Computed values

In$_{3}$Ga$_{2}$AlSb$_{6}$ (space group Cm), (001) biaxial strain, ε = +1.5% by DFT-PBEsol => a 23.59 Å, b-axis length 4.545 Å, c-axis lattice parameter 7.699 Å, density 5.309 g/cm³, average nearest-neighbor distance ⟨d$_{NN}$⟩ 2.722 Å, shortest Al nearest-neighbour distance 2.679 Å
ordered In$_{0.5}$Ga$_{0.5}$N (space group P3m1), +1.5% equibiaxial strain in (10-10), other strain components zero by DFT-PBE => average nearest-neighbor distance ⟨d$_{NN}$⟩ 2.035 Å, shortest Ga nearest-neighbour distance 1.968 Å, distance from gallium to the furthest atom in its first coordination sphere 2.076 Å
ordered In$_{0.5}$Ga$_{0.5}$S (space group P3m1) by SCAN (remark: doubtful: it includes the strain energy of another functional's geometry) => ΔE$_{f}$ -0.71 eV atom⁻¹
ordered Sc$_{0.5}$In$_{0.5}$N (space group P4/mmm) by DFT-r2SCAN => volume 12.1 A^3/atom